Computed values

When a neutral Nb-on-W antisite in LiNbWO6 (No. 113) (relative to the pure elements, supercell of 36 atoms) is calculated with r²SCAN (remark: doubtful: two programs disagree under PBEsol), the ΔEf is 0.6 eV.